First-principles data

PBEsol ΔSCF on r²SCAN+rVV10 geometries predicts that a surface Hf atom (bonded to 6 O, and to O of the adsorbate; 1.9 Å below the adsorbate-free surface's top heavy atom) beside intact adsorbed RuO4 on hydroxylated monoclinic HfO2(-111) slab carrying 2.3 terminal OH groups, 2.3 bridging OH groups and 2.3 H2O molecules per square nanometer of surface (adsorbed at a surface density of 0.76 × 10¹⁴ per cm²) (remark: its lab check passed, but had no case like this; a bond of the surface opens; less sure for a transition metal in a compound) has a Hf 4f7/2 relative binding energy (substrate line set to zero) of 0.08 eV.